Al₄SiC₄ (P6₃mc), biaxial ε∥ = -2%, (0001) plane / hybrid DFT (HSE06) / out-of-plane strain ε⊥ for the (0001) orientation: 0.547 %
Pd₃Cu₂In₂ intermetallic (R-3m), biaxial ε∥ = -0.5%, (0001) plane / DFT (r2SCAN) / out-of-plane strain ε⊥ for the (0001) orientation: 0.264 %
Mg₂BaP₂O₈ (P-3), biaxial ε∥ = -2%, (0001) plane / hybrid DFT (HSE06) / out-of-plane strain ε⊥ for the (0001) orientation: 2.060 %
FeCo₄Ni₂ intermetallic (R3m), biaxial ε∥ = -1%, (0001) plane / DFT-PBEsol / out-of-plane strain ε⊥ for the (0001) orientation: 0.597 %
ZrHfSe₂Te₂ (P-3m1), biaxial ε∥ = +0.5%, (0001) plane / r2SCAN+D3(BJ) / out-of-plane strain ε⊥ for the (0001) orientation: -0.276 %
Al₅GaN₅Sb (P3m1), biaxial ε∥ = +0.75%, (0001) plane / r2SCAN+rVV10 / out-of-plane strain ε⊥ for the (0001) orientation: -0.326 %
LiNaGeTeO₆ (R3), biaxial ε∥ = +2%, (0001) plane / hybrid DFT (HSE06) / out-of-plane strain ε⊥ for the (0001) orientation: -0.913 %
YSc2Al2N5 (R3m), -3% biaxial strain in the (0001) plane / DFT (r2SCAN) / out-of-plane strain ε⊥ for the (0001) orientation: 1.107 %
SrB2PbO6 (R-3), -1.5% biaxial strain in the (0001) plane / hybrid DFT (HSE06) / out-of-plane strain ε⊥ for the (0001) orientation: 1.892 %
Al₅GaP₅As (P3m1), biaxial ε∥ = -2.4%, (0001) plane / hybrid DFT (HSE06) / out-of-plane strain ε⊥ for the (0001) orientation: 1.395 %
HfTi4S10 (P-3m1), +3% biaxial strain in the (0001) plane / r2SCAN+D3(BJ) / out-of-plane strain ε⊥ for the (0001) orientation: -1.375 %
TiP-type HfAs (P63/mmc), +2% biaxial strain in the (0001) plane / DFT (r2SCAN) / out-of-plane strain ε⊥ for the (0001) orientation: -1.838 %